First-principles data

- Ga2CuRbBr8 (space group P-3): hybrid DFT (HSE06) theoretical VBM–CBM gap 3.12 eV
- KNH2 (space group P2_1/m): hybrid DFT (HSE06) theoretical VBM–CBM gap 3.68 eV
- TlInThCl6 (space group P-31c): hybrid DFT (HSE06) theoretical VBM–CBM gap 4.51 eV
- Gd(C2O4)Cl·3H2O (space group P2_1/c): hybrid DFT (HSE06) theoretical VBM–CBM gap 5.05 eV
- FeLi4SbPo2O12 (space group P1): hybrid DFT (HSE06) theoretical VBM–CBM gap 1.72 eV
- V2Si2O7 (space group P-1): GW (G0W0 from r²SCAN) theoretical VBM–CBM gap 2.60 eV
- NbSr2N3 (space group C2/c): GW (G0W0 from r²SCAN) theoretical VBM–CBM gap 3.59 eV
- KTbC2O6 (space group C2/c): DFT (r2SCAN) (remark: 4f levels left out) theoretical VBM–CBM gap 4.92 eV